[HSE06 hybrid DFT] ZnTe (zinc telluride) (F-43m, no. 216), Vac_Zn: defect magnetic moment μ in the q = -1 state = 1 Bohr magnetons, defect magnetic moment μ in the q = -2 state = 0 Bohr magnetons
[r2SCAN+rVV10] (0001) Se2SmTl surface (R-3m, no. 166), outermost layer half a plane of Tl, subsurface Se, from the bulk band edges (remark: 4f levels left out): ionisation energy = 3.83 eV
[r2SCAN+rVV10] NH4AsO2 (ammonium metaarsenite) (P21/c, no. 14), (10-1) surface plane, outermost layer HAs, subsurface HO2: surface energy σ = 0.27 J/m²
[r2SCAN meta-GGA] (112) Si3Sr5 surface (I4/mcm, no. 140), outermost layer half a plane of Sr, subsurface Sr: E_vac − EF = 2.10 eV
[r2SCAN meta-GGA] Ti0.25Hf0.75 (P63/mmc), random alloy: mixing enthalpy = 28.9 meV atom⁻¹, mixing enthalpy interaction parameter = 0.154 eV per shared site, mass density = 11.46 g/cm3, excess volume over the linear Vegard interpolation between end members = 0.6 %
[r2SCAN meta-GGA] (110) CuORb surface (I4/mmm, no. 139), outermost layer 2 Rb, subsurface CuO2: half the trace of the surface stress tensor (tensile positive) = 0.6 N/m
[r2SCAN meta-GGA] AgTi2 (I4/mmm, no. 139), dilute limit of Cu doping (remark: it replaces Ag): solution enthalpy at the solid solubility limit = 0.24 eV, solute relaxation volume = -5.3 Å³ per solute atom
[r2SCAN with HSE06 band edges] alpha-As2BaZn2 (Pnma, no. 62), As_Zn, site 4c at 0.05 0.25 0.62: E_ZPL (electron capture, initial charge 0) = 0.40 eV, relaxation energy for electron capture in charge state 0 = 0.38 eV, mean phonon energy Eph for capture of an electron by the 0 charge state = 15 meV, lower bound on the HR factor for electron capture at charge 0 = 25.2, classical electron capture barrier ΔEb (initial charge 0) = 0.00 eV
[r2SCAN with HSE06 band edges] 4H-carborundum, Bi_C, site 2b at 1/3 2/3 0.44: unpaired-electron count n_unp at a net charge of +1 = 0.00, unpaired-electron count n_unp at a net charge of 0 = 1
[HSE06 hybrid DFT] (001) Cs6GaSb3 surface (P21/m, no. 11), outermost layer Cs, subsurface Cs and Sb, from the bulk band edges: ionisation energy = 1.99 eV
[r2SCAN meta-GGA] (110) AlCo2Si surface (Fm-3m, no. 225), outermost layer AlCo2Si, subsurface AlCo2Si: half the trace of the surface stress tensor (tensile positive) = 3.9 N/m
[r2SCAN meta-GGA] SrNb2O6 (strontium metaniobate) (C2/m, no. 12), (010) surface plane, outermost layer SrNb2O6, subsurface SrNb2O6, from the bulk band edges: electron affinity = 2.88 eV
[HSE06 hybrid DFT] Cs3InP2 (P-1), (001) surface, ending in Cs over Cs and P, from the bulk band edges: electron affinity = 0.73 eV
[HSE06 hybrid DFT] (11-1) O8Sr3Ta2 surface (C2/c, no. 15), outermost layer Sr (out of SrO), subsurface O (out of SrO) and O, from the bulk band edges: ionisation energy = 5.74 eV
[r2SCAN meta-GGA] yavapaiite-type BaGeO8P2 (C2/m, no. 12), neutral Vac_O, site 4i at 0.23 0 0.55, O-rich: unrelaxed formation energy E_f = 5.03 eV, net magnetic moment change Δμ = 0.0 Bohr magnetons
[r2SCAN meta-GGA] (110) Bi13O20 surface (I23, no. 197), outermost layer half a plane of Bi, subsurface 3 O: empty surface state depth below EC = 0.10 eV, half the trace of the surface stress tensor (tensile positive) = -0.3 N/m